Simulation summary

According to rev-vdW-DF2, an ordered monolayer of the thiol C12H26S (R-SH → RS* + ½ H2, R = dodecyl) on bare Ru(0001) (3.97 molecules per nm², 1 per cell) (remark: this kind of calculation missed its lab check; such tilts were far too large) has a tail tilt angle θ from the surface normal of 46 °.

At the rev-vdW-DF2 level, an ordered monolayer of the amine C18H39N (R-NH2 → RNH2*, R = octadecyl) on (110) face of bare tungsten (areal density 4.72 nm⁻², 1-molecule supercell) (remark: this kind of calculation missed its lab check; such tilts were far too large) shows a tail tilt angle θ from the surface normal of 32 °.

At the rev-vdW-DF2 level, an ordered monolayer of the sulfonic acid C18H38O3S (R-SO3H → RSO3* + ½ H2, R = octadecyl) on (111) face of bare copper (areal density 3.64 nm⁻², 1-molecule supercell) (remark: this kind of calculation missed its lab check; such tilts were far too large) shows a tail tilt angle θ from the surface normal of 53 °.

At the rev-vdW-DF2 level, an ordered monolayer of the carboxylic acid C13H10O2 (R-COOH → RCOO* + H*, R = biphenyl-4-yl, H* on a surface anion) on bare monoclinic HfO2(-111) (2.29 molecules per nm², 1 per cell) (remark: this kind of calculation missed its lab check; such tilts were far too large) shows a tail tilt angle θ from the surface normal of 58 °.

According to rev-vdW-DF2, an ordered monolayer of the phosphonic acid C11H23O3P (R-PO(OH)2 → RPO3H* + H*, R = undec-10-enyl, H* on a surface anion) on uncoated Cu2O(111) substrate (areal density 3.23 nm⁻², 1-molecule supercell) (remark: this kind of calculation missed its lab check; such tilts were far too large; a non-stoichiometric surface may be more stable; includes a rearrangement of the surface) has a tail tilt angle θ from the surface normal of 52 °.

At the rev-vdW-DF2 level, an ordered monolayer of the thiol C12H23F3S (R-SH → RS* + ½ H2, R = 12,12,12-trifluorododecyl) on (0001) face of bare cobalt (areal density 3.17 nm⁻², 1-molecule supercell) (remark: this kind of calculation missed its lab check; such tilts were far too large) shows a tail tilt angle θ from the surface normal of 57 °.

According to rev-vdW-DF2, an ordered monolayer of the carboxylic acid C13H26O2 (R-COOH → RCOO* + ½ H2, R = dodecyl) on (110) face of bare molybdenum (areal density 4.77 nm⁻², 1-molecule supercell) (remark: this kind of calculation missed its lab check; such tilts were far too large; a carboxylate has bent over, and binds through its carbon too) has a tail tilt angle θ from the surface normal of 35 °.